First-principles data

- ZnBeGeSiN4 in Pmc21: HSEsol E_f -0.85 eV atom⁻¹
- Ga2Al4O9 in P-3c1: HSE average volume per atom 8.8 Å^3/atom
- Mn3Co2As5 in P63/mmc, (10-12) surface: r²SCAN surface energy per unit area 1.02 J/m²
- Hf4CN in R-3m: r²SCAN average volume per atom 15.9 Å^3/atom
- Ba8Sr7Ca8GdTaMo7O48 in P1: r²SCAN (remark: the magnetic order is undecided) maximum local magnetic moment 6.90 μ_B, μ_0M_s 0.07 T, magnetic energy difference ΔE = E_other − EFM (lowest-energy other order) 0.0 meV per magnetic atom
- Ra2Hf6N9 in P-1: r²SCAN elastic shear modulus 61 GPa, Young's modulus 158 GPa
- Ti4ON in P-3m1, (01-13) surface: r²SCAN WF 3.81 eV
- PbTiSiO5 in C2/c, (100) surface: r²SCAN VBM depth below vacuum 6.32 eV
- SrNiBN in P4/nmm: r2SCAN+rVV10 calculated band gap Eg 0.00 eV
- La2CdAs4 in P21: r²SCAN E_f -1.09 eV atom⁻¹
- Ruddlesden–Popper Ba3Sn2O7: r2SCAN+rVV10 total magnetic moment per atom 0.00 μB per atom
- CaCdHf2O6 in P21/m: r²SCAN bulk modulus B 179 GPa